Benchmark for inverse Heusler Mn2NiGa (F-43m)

Lattice constant a: calculated: r2SCAN meta-GGA 6.019 Å | lab: 5.907 Å (cubic parent phase, Hg2CuTi type); 5.9 Å (cubic austenite)